Computed values

the reactant complex of the gas-phase ligand exchange AlF3 + GeH4 → AlHF2 + GeH3F, singlet | ωB97X-D3(BJ) | Ge-F distance (bond that the reaction forms) 3.08 Å | Ge-F Mayer bond order (bond that the reaction forms) 0.02
first transition state in the aqueous cleavage of the Ge-F bond of Ge(OH)3-F by HF with H3O⁺, 3 further explicit waters, etchant at 1 mol/L, its parts already together, associative path; at this point: Ge-F forms and H transfer | B3LYP-D4/C-PCM | Ge-F distance (bond to the leaving group) 1.767 Å | magnitude of the imaginary frequency 47 cm-1 | Ge-F distance (forming bond) 2.603 Å | angle between the forming bond and the bond to the leaving group 173 degrees